EuPdP (P63/mmc) / r2SCAN+U / Curie-Weiss temperature θ$_{CW}$ -7.7 K
CrFeCo2 (P4/mmm) / r2SCAN meta-GGA / Curie-Weiss temperature θ$_{CW}$ -669 K / spin wave stiffness D 3390 meV Å² / A$_{ex}$ 54 pJ/m
BaCuTiSe$_{3}$ (Cmcm) / r2SCAN meta-GGA / Curie-Weiss temperature θ$_{CW}$ 21 K
Ta6WFe (I4/mmm) / r2SCAN meta-GGA / Curie-Weiss temperature θ$_{CW}$ 178 K
NiGeO$_{3}$ (Pmma) / r2SCAN+U / Curie-Weiss temperature θ$_{CW}$ -30 K
CoAlCr4S8 (F-43m) / r2SCAN meta-GGA / Curie-Weiss temperature θ$_{CW}$ -18 K
HfMn$_{4}$Al$_{8}$ (I4/mmm) / r2SCAN meta-GGA / Curie-Weiss temperature θ$_{CW}$ 21 K
KCo2Se3 (P21/m) / r2SCAN meta-GGA (remark: With all its spins parallel, the crystal lies 36 meV per spin above this order in r2SCAN, which is far more than in the model. So its spins don't follow the model, and none of these values can be relied on) / Curie-Weiss temperature θ$_{CW}$ 238 K
ZrCrFe (C2/m) / r2SCAN meta-GGA / Curie-Weiss temperature θ$_{CW}$ -282 K / spin wave stiffness D 818 meV Å² / A$_{ex}$ 13 pJ/m
Fe$_{3}$AuAl$_{4}$ (P4/mmm) / r2SCAN meta-GGA / Curie-Weiss temperature θ$_{CW}$ -261 K
V$_{4}$MoSb$_{4}$ (I4/m) / r2SCAN meta-GGA / Curie-Weiss temperature θ$_{CW}$ 7.9 K
Hf$_{2}$TiAgN (P4/mmm) / r2SCAN meta-GGA / Curie-Weiss temperature θ$_{CW}$ 19 K
ordered inverse spinel Mn$_{2}$TiO$_{4}$ / r2SCAN meta-GGA / Curie-Weiss temperature θ$_{CW}$ -339 K
Cs2EuI4 (I4/mmm) / r2SCAN+U / Curie-Weiss temperature θ$_{CW}$ -12 K
Ti2MnNiIr2Ga2 (P-4m2) / r2SCAN meta-GGA / Curie-Weiss temperature θ$_{CW}$ -27 K
Sc$_{2}$TiSnN (P4/mmm) / r2SCAN meta-GGA / Curie-Weiss temperature θ$_{CW}$ 11 K
EuSi (Cmcm) / r2SCAN+U / Curie-Weiss temperature θ$_{CW}$ 92 K
LiEuAs (Pnma) / r2SCAN+U / Curie-Weiss temperature θ$_{CW}$ 15 K
Ti4CrSb2 (I4/mcm) / r2SCAN meta-GGA / Curie-Weiss temperature θ$_{CW}$ 86 K
HfTi$_{4}$Ir (C2/m) / r2SCAN meta-GGA / Curie-Weiss temperature θ$_{CW}$ -14 K
ScCrN$_{2}$ (R$\bar{3}$m) / r2SCAN meta-GGA / Curie-Weiss temperature θ$_{CW}$ -542 K
Y$_{6}$Co$_{2}$In (Immm) / r2SCAN meta-GGA / Curie-Weiss temperature θ$_{CW}$ 481 K
Eu$_{3}$Ga$_{2}$P$_{4}$ (C2/c) / r2SCAN+U / Curie-Weiss temperature θ$_{CW}$ 30 K
LiCu$_{2}$O$_{2}$ (Pnma) / r2SCAN+U / Curie-Weiss temperature θ$_{CW}$ 23 K
CuNiInF$_{6}$ (P$\bar{3}$1c) / r2SCAN meta-GGA / Curie-Weiss temperature θ$_{CW}$ 23 K
Y$_{4}$CoSe$_{3}$ (P2/c) / r2SCAN meta-GGA / Curie-Weiss temperature θ$_{CW}$ -279 K / magnon band width 391 meV / fastest spin-wave speed 210 km s⁻¹ / lowest magnon velocity 86 km s⁻¹
Mn3FeO8 (P63mc) / r2SCAN meta-GGA / Curie-Weiss temperature θ$_{CW}$ -227 K
ScCr$_{2}$C$_{2}$ (Fddd) / r2SCAN meta-GGA (remark: The state that began with all its spins parallel has moments of quite other sizes, and lies 8.2 meV per spin above this order in r2SCAN, which is far more than in the model. So its spins don't follow the model, and none of these values can be relied on) / Curie-Weiss temperature θ$_{CW}$ 310 K
Ag$_{2}$TaV$_{2}$S$_{6}$ (P$\bar{1}$) / r2SCAN meta-GGA / Curie-Weiss temperature θ$_{CW}$ -43 K
Hf$_{2}$MoCo (Fm$\bar{3}$m) / r2SCAN meta-GGA (remark: The state that began with all its spins parallel has lost its moments, and lies 31 meV per spin above this order in r2SCAN, which is far less than parallel spins do in the model. So its spins don't follow the model, and none of these values can be relied on) / Curie-Weiss temperature θ$_{CW}$ -483 K
Hf$_{3}$Fe$_{2}$Zn (P4/mmm) / r2SCAN meta-GGA / Curie-Weiss temperature θ$_{CW}$ 636 K
Ti$_{3}$Al (Pmmn) / r2SCAN meta-GGA / Curie-Weiss temperature θ$_{CW}$ 71 K